Simulation summary

monoclinic CoNiS4 (space group P2/m) by r²SCAN+rVV10 -> resistivity × MFP, worst axis 33.7 ×10⁻¹⁶ Ω m²